First-principles data

compound & symmetry & method & remark & result \\
\hline
HfTiVN$_{3}$ & P3m1, trigonal & HSE & - & N(E) within ~0.2 eV of E$_{F}$ 0.371 states/eV per atom; arithmetic mean of the Voigt and Reuss shear moduli 166.6 GPa; modulus of elasticity (Hill average) 415.4 GPa; elastic stiffness c11 449.0 GPa; elastic stiffness c12 121.2 GPa; elastic stiffness c13 213.0 GPa \\
WAg$_{2}$Ni & P4/mmm, tetragonal & HSE & without LO-TO splitting & highest phonon wavenumber at q = 0 (without LO–TO splitting) 255 cm^-1 \\
In3Ga2AsSb4 & R3m & r2SCAN+rVV10 & - & E$_{form}$ -0.2 eV/atom \\
InGaAlVAs$_{4}$ & Pm, monoclinic & GGA-PBEsol & - & V/N 24 Å³/atom \\